Simulation summary

AsB<sub>2</sub>Sb (space group R3m) was studied in r2SCANh, where its calculated band gap equals 1.30 eV.

BeLiO<sub>4</sub>V (space group I-4) (+0.75% equibiaxial strain in (100)) was studied in r2SCAN, where its calculated band gap equals 4.01 eV.